Simulation summary

formula  symmetry  method  result
Ba2F5  Ibam  HSE06  max abs(m) in F atomic spheres 0.37 Bohr magnetons
Zr6PTe2  P-62m  r2SCAN  orbital-resolved DOS at EF for Zr 4d (eV⁻¹ per Zr atom) 1.44; orbital-resolved DOS at EF for P 3p (eV⁻¹ per P atom) 0.13; orbital-resolved DOS at EF for Te 5s (eV⁻¹ per Te atom) 0.018; orbital-resolved DOS at EF for Te 5p (eV⁻¹ per Te atom) 0.13
MnY6Sb2  P-62m, hexagonal  r2SCAN+rVV10  elastic constant C11 115 GPa; elastic constant C12 38.5 GPa; elastic constant C13 38.9 GPa; elastic constant C33 83.1 GPa; elastic constant C44 46.6 GPa
NaGd2OsO6  P21/c  r2SCAN  electron DOS effective mass 8.1 mₑ; 300 K effective density of conduction-band states NC 5.8e+20 per cm³; energy separation to the next conduction band of the same spin 0.00 eV; mh 4.6 mₑ; hole density-of-states effective mass 7.5 mₑ; 300 K effective density of valence-band states NV 5.2e+20 per cm³